Computed values

PET-OMat-S (machine-learned potential) gives NiAl4Si in No. 123 (on the lattice of PtAl4Si) a lowest zone-center optical phonon frequency (negative if imaginary) of 147.3 cm^-1.
LDA gives Hf4AuGeC2 in No. 187 (remark: doubtful: the average over energy may be far from the value at the Fermi level itself, and can even change the other way) a mean density of states in a window of roughly ±0.2 eV centred on EF of 0.451 states/eV per atom.
optB86b-vdW predicts that LaPtNAs in No. 129 has a mean density of states in a window of roughly ±0.2 eV centred on EF of 0.496 states/eV per atom.
PBEsol predicts that Cu3Ir4Ga2 in No. 164 has a lowest zone-center optical phonon frequency (negative if imaginary) of 74.13 cm^-1.
HISS predicts that Cu4Fe2SiGeS8 in No. 6 has a hole conductivity effective mass (directional harmonic mean) of 0.654 m0 and a largest local spin magnetic moment μ_spin of 3.592 μ_B.
PET-MAD-S 1.6 (machine-learned potential) predicts that TaNbAl4 in No. 216 has a heat of formation of -0.31 eV per atom.
GFN1-xTB (tight binding) predicts that Sn3Si7 in No. 119 (+3% uniaxial strain along [110]) has an energy relative to the unstrained structure of 4.430 meV/atom and a uniaxial stress (+ tensile, − compressive) of 1.989 GPa.
r2SCAN gives Ag2NiSi in No. 194 a crystal density of 8.221 g cm⁻³, a mean nearest-neighbour distance of 2.506 angstrom, a lattice parameter along the a axis of 3.960 angstrom, a unit-cell parameter c of 8.998 angstrom and an average of the 11 shortest interatomic distances from the Ag site of 2.781 angstrom.
PBEsol predicts that BaSrCaAs2 in No. 36 (remark: without LO-TO splitting) has a top zone-centre optical mode of 241 cm^-1.
PET-OMat-S (machine-learned potential) gives FePTe in No. 14 a mean atomic volume of 16.7 A^3/atom.
PBEsol predicts that Fe3CoNi2 in No. 47 has a mean atomic volume of 10.8 A^3/atom.
HSE06 gives Ga2S2Se in No. 9 (-2% biaxial strain in the (001) plane) a calculated direct gap Eg,dir of 2.779 eV, an energy relative to the unstrained structure of 3.787 meV/atom and a mean in-plane stress σ∥ (positive = tensile) of -1.374 GPa.
r2SCAN gives AgCuIn4 in No. 123 a lowest zone-center optical phonon frequency (negative if imaginary) of 68.31 cm^-1.
SevenNet-0 (machine-learned potential) predicts that Hf2Ti2C3 in No. 139 (remark: without LO-TO splitting) has a top zone-centre optical mode of 728 cm^-1.
HSE06 gives NaMgPO4 in No. 82 (at 20 GPa) a calculated direct gap Eg,dir of 8.273 eV.
SevenNet-l3i5 (machine-learned potential) gives SnCd3SSe3 in R3m (remark: without LO-TO splitting) a top zone-centre optical mode of 203 cm^-1.
mTASK gives Ag2AlBSe4 in No. 82 an effective mass of electrons of 0.19 m0.
optB86b-vdW predicts that MgPdInSn in No. 156 has a heat of formation of -0.34 eV per atom.
PBEsol predicts that AgBiO2 in No. 11 has a mean atomic volume of 17.5 A^3/atom.
HSE06 gives SrCuSi in P63/mmc a mean atomic volume of 23.0 A^3/atom.
r²SCAN+rVV10 predicts that AlFeB2O6 in No. 148 (remark: not the ground state) has a largest local spin magnetic moment μ_spin of 4.138 μ_B.
MACE-MPA-0 (machine-learned potential) gives Nb2PdNiZn2In2 in No. 115 (remark: doubtful: it relaxed to a cell whose proportions differ from the given one's by over 8%) a mean atomic volume of 16.7 A^3/atom.
LDA predicts that MnSn4 in No. 229 has a net spin moment of 0.67 μ_B/atom.
r2SCAN predicts that Ca2Rh3Sb in R-3m has a mean density of states in a window of roughly ±0.2 eV centred on EF of 0.529 states/eV per atom, a directionally averaged bare plasma frequency of 3.516 eV, a Drude plasma frequency for light polarized in the basal plane of 3.206 eV, a Drude ħω_p (c-axis component) of 4.067 eV, a ρ × λ (directional average) of 18.02 10⁻¹⁶ Ω m² and a basal-plane ρλ of 19.48 10⁻¹⁶ Ω m².
r²SCAN+D3(BJ) predicts that Ba2SrAg in No. 123 has a mean density of states in a window of roughly ±0.2 eV centred on EF of 1.002 states/eV per atom and an average Fermi velocity of 2.978 10⁵ m/s.
r2SCAN gives ZrTiTa2Si2 in I4mm a mean atomic volume of 17.4 A^3/atom.
r2SCAN gives CuPt-ordered Ga2PAs in No. 160 a lattice parameter along the a axis of 3.929 angstrom, a unit-cell parameter c of 19.26 angstrom, a crystal density of 4.748 g cm⁻³, a mean nearest-neighbour distance of 2.384 angstrom, a shortest As–neighbor distance in the first coordination shell of 2.423 angstrom and a first-shell As bond distance (max.) of 2.451 angstrom.
HSE06 predicts that B3 BeTe (+0.75% shear strain between [110] and [001]) has a calculated E_gap of 2.64 eV. When unstrained BeTe (F-43m) is measured, the band gap is 2.8 eV (indirect).
PBEsol gives Ga6N5As in No. 157 an incompressibility of 155 GPa.
LDA gives SbGaN2 in R3m a mean density of states in a window of roughly ±0.2 eV centred on EF of 0.220 states/eV per atom.
r2SCAN predicts that BaAs2P in No. 12 (remark: without LO-TO splitting) has a top zone-centre optical mode of 422 cm^-1.
rSCAN gives MgIn2GeN4 in No. 6 a calculated E_gap of 0.68 eV.